| Compound | System | Theory | Remark | Result |
|---|---|---|---|---|
| amorphous HfO₂ film surface with an areal OH density of 6.7/nm² | reaction Ge2H6 → GeH3* + GeH3*, supercell area of 1.19 nm² | ωB97M-V//r²SCAN+rVV10 | not checked against measurements; one patch of a glass that a learned potential made | reaction energy (from the separated reactants to the adsorbed products, with the surface annealed) -0.08 eV |
| clean TiN(100) surface | reaction LaCp3 → C15H14La* + H* (by C-H scission, on the surface's metal atoms; LaCp3 = tris(cyclopentadienyl)lanthanum), supercell area of 1.16 nm² | RPBE//r²SCAN+rVV10 | not checked against measurements | reaction energy (from the separated reactants to the adsorbed products) 0.86 eV |
| amorphous SiO₂ with a methylated surface, used as a model of SiOCH, having 2.8 Si-CH₃ and 1.4 OH per square nanometer | reaction O-H* + Cu(hfac)2 → O-Cu(hfac)* + Hhfac (Cu(hfac)2 = bis(hexafluoroacetylacetonato)copper), supercell area of 2.90 nm² | optB88-vdW//r²SCAN+rVV10 | not checked against measurements; one patch of a glass that a learned potential made; the slab may have a lower form | reaction energy (from the separated reactants to the separated products) 0.11 eV |
| Ru(0001) (clean surface) | reaction SiC4H10* + SiC4H9* + H* → Si2C4H11* + C4H9* at a full inhibitor layer of butylsilane (bound by SiH3(nBu) → SiC4H10* + H2; 6.3 per nm²), supercell area of 1.57 nm² | r²SCAN+rVV10 | this method missed its lab check on layers' densities and losses; the products may lie far above their lowest places | reaction energy (to the adsorbed products) 2.08 eV |
| W(110), with half a layer of O in threefold hollows (2×1) | reaction MoCl5 → MoCl4* + Cl* at a full inhibitor layer of aniline (bound by aniline → C6H6N* + ½ H2; 3.5 per nm²), less one molecule per cell,, 1.70 nm² cell | rev-vdW-DF2//r²SCAN+rVV10 | not checked against measurements; a structure isn't fully relaxed; its electronic state is in doubt | reaction energy (from the separated reactants to the adsorbed products) -1.82 eV |